DFT results

r2SCAN meta-GGA run on Hf₃Ru₃GeSb₂ (P6̄2m) finished: E_f = -0.6 eV atom⁻¹
r2SCAN meta-GGA run on CuBSeS (Cc) finished: E_f = -0.3 eV atom⁻¹